DFT results

| compound | symmetry | case | method | remark | result |
|---|---|---|---|---|---|
| hexagonal GaN | - | interstitial Li next to Mn replacing Ga, in its lowest form at each charge | DFT-r2SCAN | not checked against measurements | relaxation volume of the defect with charge +1, electron chemical potential at the VBM 6.4 Å3; charge-state +1 relaxation volume, Fermi level pinned to the conduction band edge 12.1 Å3; rate of change of the formation energy with equibiaxial tensile strain in (001), charge +1, Fermi level at the top of the valence band -147 meV/%; strain derivative of the defect formation energy for uniaxial stress along [100] (tensile strain positive), charge state +1, E$_F$ at the VBM, minimum over defect orientations -88 meV/%; upper limit over orientations of the formation energy vs. tensile strain slope, uniaxial stress along [100], charge +1, Fermi energy at the valence band edge -20 meV/% |
| corundum (Al$_2$O$_3$) | - | Nb replacing Al, charge +1, spin 1/2, about C1 symmetry, nucleus: Al with 6 O at 1.85 to 1.98 Å, 3.59 Å from the atom with the most spin | PBEsol on HSE06 geometries | - | ²⁷Al quadrupolar coupling constant 1.66 MHz; atomic spin population (Voronoi partitioning) 0.004 electrons |
| a-In-Ga-O (cation ratio In:Ga = 1:1) | - | In atom (bonded to 5 O; 3.41 Å from the defect) at an O vacancy holding one H (charge -1; as H on metal; the missing O was bonded to 2 In and 1 Ga; nearest metals Ga at 1.9 Å, In at 2.3 Å, In at 2.5 Å, In at 3.6 Å and Ga at 3.7 Å) | LAK on r2SCAN geometries | such values missed their lab check, which had only other elements; a learned potential made the glass; it may ionize in a larger cell; metals trap two of the electrons, and in HSE06 such forms are almost never as stable as charge +1; the sign means little, as η is near 1 | C_Q(¹¹⁵In) -102 MHz |
| amorphous SiO2 with 4.1 OH per nm² | - | etch step (*O)2SiF2 + HF(g) + NH3(g) → (*O)SiF3 + *OH + NH3(g) (HF breaking the Si-O back bond, with NH3 as the proton's relay), at a site where one Si atom starts bonded to F at 1.58, F at 1.58, O at 1.59, O at 1.61 Å, 1.45 nm² cell | r2SCAN+rVV10 | a proton is already shared or passed in the adsorbed state; one patch of a glass that a learned potential made; one site of one small amorphous model; the reference surface relaxed to a lower form; the surface is metastable, as it has a lower form | zero-point-energy correction to the reactant co-adsorption energy before reaction 0.19 eV |
| 4H-SiC(000$\bar{1}$) with every top-layer C atom bearing a single H | - | etch step (*Si)3CH + F(g) → (*Si)3C• + HF(g) (F• taking H), 0.98 nm² cell | rev-vdW-DF2//r2SCAN+rVV10 | not checked against measurements; on the hexagonally stacked one of this polytype's two terraces; the gas has taken charge in one state, which semilocal DFT tends to put too low | initial-state adsorption energy E$_{ads}$ (negative values indicate binding) -2.02 eV |
| baddeleyite-type HfO$_2$ | - | La replacing Hf next to F replacing O, charge -1, spin 1/2, on the O site with 3 Hf at a mean 2.08 Å, about C1 symmetry, nucleus: Hf with 6 O at 2.07 to 2.28 Å and 1 F at 2.12 Å, with the most spin | r2SCAN on HSE06 geometries | this charge is never the stable one | atomic spin population (Voronoi partitioning) 0.277 electrons |
| an extra Ag atom in amorphous Si4O5N2 | - | charge +1, Fermi level at mid-gap, mean over cells' lowest sites | DFT-r2SCAN | not checked against measurements; a learned potential made the glass | solution energy with respect to elemental bulk Ag 1.78 eV; formation energy with μ_Ag set to the energy of an isolated Ag atom -1.09 eV |
| h-BN | P63/mmc | C on N's site next to Mg on B's site, at the measured lattice, charge +1, spin 1/2, about Cs symmetry, nucleus: B with 3 N at 1.44 to 1.45 Å, 1.44 Å from the atom with the most spin, mean of 2 alike | DFT-HSE06 | - | nuclear quadrupole coupling constant of ¹¹B 3.68 MHz; quadrupolar asymmetry parameter η$_Q$ 0.10; atomic spin population (Voronoi partitioning) 0.005 electrons; PAW-sphere s spin population of the atom -0.002 electrons |